the Ir(OH)$_3$F$_3$ + H$_2$O → Ir(OH)$_4$F$_2$ + HF TS (protolysis, gas phase) (quartet PES) was studied in ωB97X-D3(BJ), where its distance between the Ir and F atoms of the bond being broken equals 2.63 Å, its Mayer bond order (MBO) of the Ir–F bond being broken equals 0.17, its distance between the H and O atoms of the bond being broken equals 1.46 Å, its Mayer bond order (MBO) of the H–O bond being broken equals 0.21, its distance between the Ir and O atoms of the bond being made equals 2.63 Å and its Mayer bond order of the forming Ir-O bond equals 0.19.